First-principles data

uncovered Al(100) substrate, recoil ejection of Al from the surface, topmost Al, 8-fold coordinated to Al atoms of the surface, recoiling along the outward normal with an initial 4.473 eV, lateral cell area 1.27 nm², 0 K, single MD trajectory / r²SCAN molecular dynamics / kinetic energy of Al along the surface normal at t = 9.34 fs: 4.21 eV / kinetic energy of Al along the surface normal at t = 19.43 fs: 3.70 eV / kinetic energy of Al along the surface normal at t = 28.42 fs: 3.22 eV / kinetic energy of Al along the surface normal at t = 40.16 fs: 2.61 eV / kinetic energy of Al along the surface normal at t = 53.35 fs: 2.00 eV / kinetic energy of Al along the surface normal at t = 65.9 fs: 1.52 eV